Computed values

- In<sub>3</sub>Ga<sub>2</sub>AsSb<sub>4</sub> (P1), Pb substituting for In (next to 1 As and 3 Sb), 1 in 9: PBEsol (remark: doubtful) substitution energy 0.89 eV
- Pb<sub>2</sub>TeSe (Pmma): r2SCAN-L atomic volume 33.0 Å³ per atom
- cabriite (Pd<sub>2</sub>CuSn), Au substituting for Pd (site 3 of 5), 12.5% Au: r²SCAN unit cell dimension a 4.030 Å, lattice parameter b 7.626 Å, lattice constant c 8.140 Å, average distance from the impurity site to the 12 nearest atoms 2.858 Å, change in average atomic volume 1.516 %
- In<sub>2</sub>Ga<sub>2</sub>PSb<sub>3</sub> (Amm2), Ge substituting for Ga (next to 4 Sb), 1 in 8: optB88-vdW calculated energy gap between occupied and unoccupied states 0.000 eV